Calculated properties

Calculations on Sn on Si's site next to a vacancy of O in alpha-quartz SiO2 (P3221) (net spin 0 μB at charge 0 and 1 μB at charge -1) with hybrid DFT (HSE06) (remark: such values missed their lab check) yield an energy released on relaxing charge state 0 from the equilibrium geometry of charge state -1 to its own of 1.67 eV, a Huang–Rhys factor on the q = 0 potential energy surface, starting from the q = -1 structure of 74, an effective phonon energy ħΩ in charge state 0, along the 0/-1 configuration coordinate of 19 meV, an energy released on relaxing charge state -1 from the equilibrium geometry of charge state 0 to its own of 1.71 eV, a Huang–Rhys factor on the q = -1 potential energy surface, starting from the q = 0 structure of 67 and an effective phonon energy ħΩ in charge state -1, along the 0/-1 configuration coordinate of 21 meV.

With DFT (r2SCAN), we obtain for the point defect P_{Hf} in baddeleyite-type HfO2 (net spin 0 μB at charge +1 and 1 μB at charge 0, in a metastable form at charge +1) (remark: one charge is never the lowest (negative U); from an extrapolated curve; such values missed their lab check) an energy released on relaxing charge state 0 from the equilibrium geometry of charge state +1 to its own of 3.29 eV.

With HISS, we obtain for P on Si's site in β-Si3N4 (P63/m) (net spin 0 μB at charge +1 and 1 μB at charge 0) (remark: one charge is never the lowest (negative U); from an extrapolated curve; such values missed their lab check) an energy released on relaxing charge state 0 from the equilibrium geometry of charge state +1 to its own of 1.40 eV and a Huang–Rhys factor on the q = 0 potential energy surface, starting from the q = +1 structure of 22.